Q: What does HSE06 give for the N-Zn pair (N<sub>O</sub>–Zn<sub>Sn</sub>) in rutile tin dioxide (charge 0, spin 1/2, about C1 symmetry, nucleus: Sn with 6 O at 2.00 to 2.09 Å, 4.67 Å from the atom with the most spin) (remark: the isotropic part lacks core polarization)?
A: The tin-119 hyperfine tensor eigenvalue with the smallest absolute value is 16.4 MHz, the A(¹¹⁹Sn) principal value (middle in magnitude) is 17.1 MHz and the largest-magnitude ¹¹⁹Sn A-tensor principal component is 17.5 MHz.